harmonic transition-state theory on r2SCAN+rVV10//rev-vdW-DF2 gives chlorine loss from adsorbed SiClI3 (SiClI3* → SiI3* + Cl*) on the Si/Ti-terminated C54-TiSi2(131) slab with bulk axes a < b < c (remark: the same calculation in rev-vdW-DF2 missed its lab check on barriers; it probably has a faster way to split; only an estimate, as no saddle converged; a reactant or product has no intact minimum) a log10 of the backward rate constant in site⁻¹ s⁻¹ at 300 °C and unit coverages of -2.6.